DFT results

Ni3Pd4 [C2/m], (111) surface by DFT (r2SCAN) -> surface energy 1.77 J/m2
(210)-oriented Zr3Y2Si4 surface [P41212] by DFT (r2SCAN) -> surface energy 1.83 J/m2
(121)-oriented Pt4Fe surface [I4/m] by DFT (r2SCAN) -> surface energy 1.64 J/m2
(010)-oriented PdHf3C surface [Cmcm] by DFT (r2SCAN) -> surface energy 2.03 J/m2
(010)-oriented CaGeN surface [C2/m] by DFT (r2SCAN) -> surface energy 0.59 J/m2
rhombohedral Bi [R-3m], (01-15) surface by r²SCAN+rVV10 -> surface energy 0.44 J/m2; vs measured: Bi (phase not stated): mean surface energy 0.55 J/m² (523 K)
(11-2)-oriented CeTeO5 surface [C2/c] by DFT (r2SCAN) -> surface energy 0.79 J/m2
(21-30)-oriented hexagonal bismuth(III) phosphate surface [P3121] by r²SCAN+rVV10 -> surface energy 0.75 J/m2
(0001)-oriented Fe4LuB surface [P6/mmm] by DFT (r2SCAN) -> surface energy 2.49 J/m2
(11-26)-oriented Co8Zr3Mg surface [R3m] by DFT (r2SCAN) -> surface energy 2.23 J/m2
(11-21)-oriented CrZnLa3S7 surface [P63] by DFT (r2SCAN) -> surface energy 0.68 J/m2
(111)-oriented AgTl3Te2 surface [P21/c] by r²SCAN+rVV10 -> surface energy 0.36 J/m2
(10-1)-oriented Al3Cu7Ca2 surface [P2/m] by DFT (r2SCAN) -> surface energy 1.23 J/m2
(20-25)-oriented Pt6Fe7 surface [R-3m] by DFT (r2SCAN) -> surface energy 1.97 J/m2
(201)-oriented Rh7Cr3 surface [C2/m] by DFT (r2SCAN) -> surface energy 2.53 J/m2
(210)-oriented BeCd4S5 surface [I-4] by DFT (r2SCAN) -> surface energy 0.47 J/m2